At the DFT (PBEsol) level, Bi2PtCs2 in Cmcm (on the lattice of Cs2PtSb2) shows a calculated bandgap energy of 0.3 eV.
According to HSE06 hybrid DFT, YB6 in Pm-3m (+2% uniaxial strain along [111]) has a calculated bandgap energy of 0.0 eV.